{"formula": "amorphous InGaZnO4 (cooled at 270 K/ps)", "case": "Zn atom (bonded to 4 O; 3.12 Å from the defect) at an O vacancy (charge +2; the missing O was bonded to 1 In, 1 Ga and 1 Zn; nearest metals Ga at 1.7 Å, Zn at 2.4 Å, In at 2.9 Å, Zn at 3.1 Å and In at 3.6 Å)", "xc": "r2SCAN", "remark": "such values missed their lab check; a learned potential made the glass; the structure isn't a minimum in HSE06", "⁶⁷Zn quadrupolar coupling constant C_Q [MHz]": 20.5, "asymmetry parameter of the nuclear quadrupole interaction": 0.36}